When Cu on Al's site in α-Al2O3 (R-3c) (in its lowest form at each charge) is calculated with hybrid DFT (HSE06) (remark: the supercell may bias an open shell's anisotropy; not checked against measurements), the (0/-1) charge transition level above the VBM at -1.5% hydrostatic volume change is 2.664 eV, the (0/-1) charge transition level above the VBM at +1.5% hydrostatic volume change is 2.521 eV, the (0/-1) charge transition level above the VBM at -2% biaxial strain in the (001) plane is 2.698 eV, the (0/-1) charge transition level above the VBM at +2% biaxial strain in the (001) plane is 2.272 eV, the ε(0/-1) − E_VBM for the lowest-energy orientation under [100] uniaxial stress at -1% strain is 2.585 eV and the ε(0/-1) − E_VBM for the lowest-energy orientation under [100] uniaxial stress at +1% strain is 2.509 eV. We ran hybrid DFT (HSE06) on the boron–phosphorus complex (BC–PSi) in beta-SiC (lowest-energy configuration for each charge state) (remark: not checked against measurements) and found that its (+1/0) charge transition level above the VBM at -1.5% hydrostatic volume change is 0.191 eV, its (+1/0) charge transition level above the VBM at +1.5% hydrostatic volume change is 0.183 eV, its ε(+1/0) − E_VBM at -2% (001) biaxial strain, lowest-energy orientation is 0.217 eV, its ε(+1/0) − E_VBM at +2% (001) biaxial strain, lowest-energy orientation is 0.111 eV, its ε(+1/0) − E_VBM for the lowest-energy orientation under [110] uniaxial stress at -1% strain is 0.191 eV and its ε(+1/0) − E_VBM for the lowest-energy orientation under [110] uniaxial stress at +1% strain is 0.162 eV. When an oxygen divacancy (VO–VO) in monoclinic HfO2 (P2_1/c) (lowest-energy configuration for each charge state) is calculated with hybrid DFT (HSE06) (remark: the pair may not be bound; the supercell may bias an open shell's anisotropy; its two charges lie on unlike sites or axes; not checked against measurements), the (+4/+3) charge transition level above the VBM at -1.5% hydrostatic volume change is 3.042 eV, the (+4/+3) charge transition level above the VBM at +1.5% hydrostatic volume change is 3.309 eV, the (+4/+3) charge transition level above the VBM at -2% biaxial strain in the (001) plane is 3.233 eV, the (+4/+3) charge transition level above the VBM at +2% biaxial strain in the (001) plane is 3.287 eV, the (+4/+3) charge transition level above the VBM at -1% strain under uniaxial stress along [100] is 3.140 eV and the (+4/+3) charge transition level above the VBM at +1% strain under uniaxial stress along [100] is 3.196 eV. When F on O's site next to a vacancy of O in rutile GeO2 (P42/mnm) (in its lowest form at each charge) is calculated with hybrid DFT (HSE06) (remark: the supercell may bias an open shell's anisotropy; not checked against measurements), the (+1/0) charge transition level above the VBM at -1.5% hydrostatic volume change is 3.857 eV, the (+1/0) charge transition level above the VBM at +1.5% hydrostatic volume change is 3.594 eV, the (+1/0) charge transition level above the VBM at -2% biaxial strain in the (001) plane is 3.892 eV, the (+1/0) charge transition level above the VBM at +2% biaxial strain in the (001) plane is 3.580 eV, the ε(+1/0) − E_VBM for the lowest-energy orientation under [100] uniaxial stress at -1% strain is 3.754 eV and the ε(+1/0) − E_VBM for the lowest-energy orientation under [100] uniaxial stress at +1% strain is 3.709 eV.